Crystal	Space group	Case	Theory	Remark	Result
dinickel silicide	Pnma	vacancy-mediated Sn diffusion, Ni sublattice, paired with V_Ni, lattice parameters b < a < c	DFT-r2SCAN	-	Bader charge of Sn (in the lowest state) 0.58 e; magnetic moment of Sn (in the lowest state) 0 μB; relaxation volume (in the lowest state) 7.2 Å³; shortest Sn-Ni distance (in the lowest state) 2.55 Å; shortest Sn-Si distance (in the lowest state) 2.63 Å
hafnium carbide	Fm-3m	vacancy-mediated Sn diffusion, substitutional on the Hf site, paired with V_Hf	DFT-r2SCAN	-	Bader charge of Sn (at the transition state) 1.18 e; magnetic moment of Sn (at the transition state) 0 μB; relaxation volume (at the transition state) 7.4 Å³; shortest Sn-C distance (at the transition state) 2.20 Å
indium phosphide	-	vacancy on the P sublattice paired with a substitutional Sn impurity at the In site (V_{P}–Sn_{In}), charge 0, atom: Sn with 3 P at 2.60 to 2.64 Å, part of the defect	DFT-r2SCAN	the vacancy's electrons may be shared out unevenly	Bader charge of Sn (ground state) 0.60 e